First-principles data

initially bare Ir(100), after adsorbing 20.4 F per nm², 1.18 nm² cell by r2SCAN+rVV10 (remark: a rebuilt layer, which a real surface needn't reach; this method missed its lab check on level shifts) -> work function 7.90 eV, change in work function from the unmodified surface 2.16 eV
HfSi2 in Cmcm, No. 63, free-standing 1.54 nm diameter [001] nanowire, 42-atom Hf14Si28 repeat unit by r²SCAN (remark: this method missed its lab check on elements' work functions; partly reconstructed from the ideal cut) -> work function 4.15 eV
O overlayer of adatoms on Al-terminated NiAl(100), slab area 1.0 × 10⁻¹⁴ cm² per cell by rev-vdW-DF2 (remark: the surface itself rearranges; lies above a mixture of thinner and denser layers in rev-vdW-DF2) -> work function (6.0 per nm²) 4.25 eV, mean Bader charge per adsorbate (6.0 per nm²) -1.74 e
AlMo3 in Pm-3n, No. 223, free-standing 0.81 nm diameter [110] nanowire, 24-atom Al6Mo18 repeat unit by RPBE on rescaled r2SCAN geometries (remark: this method missed its lab check on elements' work functions) -> work function 3.47 eV